Simulation summary

Task: estimate the r²SCAN result for Ba5Sb [C2/m].
Answer: average Bader volume per Ba atom 57.6 Å^3 and average Bader volume per Sb atom 58.9 Å^3

Q: What does r²SCAN+rVV10 give for C2H10CeCl3O3 [No. 2]?
A: The average Bader volume per Ce atom is 18.3 Å^3, the average Bader volume per H atom is 4.8 Å^3, the average Bader volume per C atom is 9.3 Å^3, the average Bader volume per O atom is 15.3 Å^3 and the average Bader volume per Cl atom is 30.8 Å^3.

Task: estimate the r²SCAN result for Sr11Au4In9 [Cmmm].
Answer: average Bader volume per Sr atom 21.1 Å^3, average Bader volume per Au atom 33.3 Å^3 and average Bader volume per In atom 41.0 Å^3

Q: What does r²SCAN give for Ba2CmO4 [No. 55]?
A: The average Bader volume per Ba atom is 24.0 Å^3, the mean Bader volume per curium atom is 16.6 Å^3 and the average Bader volume per O atom is 15.9 Å^3.

Q: What does r²SCAN+rVV10 give for Ta2PtSe6 [No. 12]?
A: The average Bader volume per Pt atom is 17.2 Å^3, the average Bader volume per Ta atom is 13.7 Å^3 and the average Bader volume per Se atom is 26.1 Å^3.

Q: What does r²SCAN+rVV10 give for BiInSe3 [No. 62]?
A: The average Bader volume per Bi atom is 25.9 Å^3, the average Bader volume per In atom is 16.9 Å^3 and the average Bader volume per Se atom is 31.3 Å^3.

Q: What does r²SCAN give for HfRh2Au [No. 123]?
A: The average Bader volume per Hf atom is 12.0 Å^3, the average Bader volume per Rh atom is 16.4 Å^3 and the average Bader volume per Au atom is 18.3 Å^3.

Q: What does r²SCAN+U give for Ba4Y2Cu5PdO14 [No. 69]?
A: The average Bader volume per Ba atom is 22.0 Å^3, the average Bader volume per Y atom is 11.9 Å^3, the average Bader volume per Cu atom is 10.0 Å^3, the average Bader volume per Pd atom is 17.5 Å^3 and the average Bader volume per O atom is 12.3 Å^3.

Q: What does r²SCAN give for La2ZnIn2 [No. 12]?
A: The average Bader volume per La atom is 26.8 Å^3, the average Bader volume per Zn atom is 22.6 Å^3 and the average Bader volume per In atom is 32.7 Å^3.

Q: What does r²SCAN+rVV10 give for La6ZnBi2 [No. 189]?
A: The average Bader volume per La atom is 30.4 Å^3, the average Bader volume per Zn atom is 31.5 Å^3 and the average Bader volume per Bi atom is 44.0 Å^3.

Task: estimate the r²SCAN result for Ba6PdPtAu [No. 163].
Answer: average Bader volume per Ba atom 43.4 Å^3, average Bader volume per Pd atom 45.5 Å^3, average Bader volume per Pt atom 46.5 Å^3 and average Bader volume per Au atom 55.2 Å^3

Task: estimate the r²SCAN+rVV10 result for TaWSe4 [P-6m2].
Answer: average Bader volume per Ta atom 13.6 Å^3, average Bader volume per W atom 14.7 Å^3 and average Bader volume per Se atom 25.2 Å^3

Task: estimate the r²SCAN+rVV10 result for SrU2S6 [No. 162].
Answer: average Bader volume per Sr atom 20.2 Å^3, average Bader volume per U atom 18.4 Å^3 and average Bader volume per S atom 32.3 Å^3

Q: What does r²SCAN give for Hf6C4As [No. 63]?
A: The average Bader volume per Hf atom is 12.9 Å^3, the average Bader volume per C atom is 14.3 Å^3 and the average Bader volume per As atom is 24.1 Å^3.

Q: What does r²SCAN+U give for PuSbO5 [No. 15]?
A: The average Bader volume per Pu atom is 14.8 Å^3, the average Bader volume per Sb atom is 9.0 Å^3 and the average Bader volume per O atom is 14.6 Å^3.

Q: What does r²SCAN give for Pa2Pu2S7 [Cm]?
A: The average Bader volume per Pa atom is 19.0 Å^3, the average Bader volume per Pu atom is 20.0 Å^3 and the average Bader volume per S atom is 23.5 Å^3.

Q: What does r²SCAN give for La5Sn3 [No. 193]?
A: The average Bader volume per La atom is 28.8 Å^3 and the average Bader volume per Sn atom is 44.4 Å^3.

Q: What does r²SCAN+rVV10 give for ordered BaAgAs0.5P0.5 [No. 187]?
A: The average Bader volume per Ba atom is 26.4 Å^3, the average Bader volume per Ag atom is 23.4 Å^3, the average Bader volume per As atom is 30.2 Å^3 and the average Bader volume per P atom is 29.1 Å^3.

Q: What does r²SCAN give for Sc4PdAg2Al [No. 166]?
A: The average Bader volume per Sc atom is 11.9 Å^3, the average Bader volume per Pd atom is 28.6 Å^3, the average Bader volume per Ag atom is 26.6 Å^3 and the average Bader volume per Al atom is 25.1 Å^3.

Q: What does r²SCAN give for AgAu5 [No. 8]?
A: The average Bader volume per Ag atom is 15.5 Å^3 and the average Bader volume per Au atom is 17.9 Å^3.

Q: What does r²SCAN give for AcMgOsO6 [No. 149]?
A: The average Bader volume per Mg atom is 4.5 Å^3, the average Bader volume per Ac atom is 22.6 Å^3, the average Bader volume per Os atom is 9.4 Å^3 and the average Bader volume per O atom is 14.8 Å^3.

Q: What does r²SCAN+U give for Sr3LaMn4O10 [No. 6]?
A: The average Bader volume per Sr atom is 15.7 Å^3, the average Bader volume per La atom is 17.3 Å^3, the average Bader volume per Mn atom is 9.6 Å^3 and the average Bader volume per O atom is 12.9 Å^3.

Q: What does r²SCAN give for La2NiPd4As3 [No. 115]?
A: The average Bader volume per La atom is 21.4 Å^3, the average Bader volume per Ni atom is 14.2 Å^3, the average Bader volume per Pd atom is 18.8 Å^3 and the average Bader volume per As atom is 19.4 Å^3.

Task: estimate the r²SCAN result for SrNi2In [No. 166].
Answer: average Bader volume per Sr atom 21.4 Å^3, average Bader volume per Ni atom 19.9 Å^3 and average Bader volume per In atom 25.8 Å^3

Task: estimate the r²SCAN+U result for K2CuNiO4 [No. 43].
Answer: average Bader volume per K atom 23.4 Å^3, average Bader volume per Cu atom 10.6 Å^3, average Bader volume per Ni atom 13.8 Å^3 and average Bader volume per O atom 18.6 Å^3

Task: estimate the r²SCAN+rVV10 result for PtCOI2 [C2/c].
Answer: average Bader volume per Pt atom 23.1 Å^3, average Bader volume per C atom 9.5 Å^3, average Bader volume per O atom 20.5 Å^3 and average Bader volume per I atom 43.5 Å^3

Q: What does r²SCAN give for Sc4SnO [No. 15]?
A: The average Bader volume per Sc atom is 16.7 Å^3, the average Bader volume per Sn atom is 37.5 Å^3 and the average Bader volume per O atom is 12.1 Å^3.

Q: What does r²SCAN give for Cr2Ni9Ir [P-1]?
A: The average Bader volume per Cr atom is 9.8 Å^3, the average Bader volume per Ni atom is 11.0 Å^3 and the average Bader volume per Ir atom is 16.4 Å^3.

Q: What does r²SCAN+rVV10 give for Ba2ErInS5 [No. 36]?
A: The average Bader volume per Ba atom is 25.8 Å^3, the average Bader volume per Er atom is 15.1 Å^3, the average Bader volume per In atom is 17.9 Å^3 and the average Bader volume per S atom is 30.4 Å^3.

Task: estimate the r²SCAN+rVV10 result for PbBi2Se4 [R-3m].
Answer: average Bader volume per Pb atom 25.2 Å^3, average Bader volume per Bi atom 24.5 Å^3 and average Bader volume per Se atom 32.2 Å^3

Task: estimate the r²SCAN+rVV10 result for PdTeBr2 [No. 2].
Answer: average Bader volume per Pd atom 18.4 Å^3, average Bader volume per Te atom 25.5 Å^3 and average Bader volume per Br atom 31.7 Å^3

Q: What does r²SCAN give for Ni2AgGa2 [No. 127]?
A: The average Bader volume per Ni atom is 12.6 Å^3, the average Bader volume per Ag atom is 16.5 Å^3 and the average Bader volume per Ga atom is 12.4 Å^3.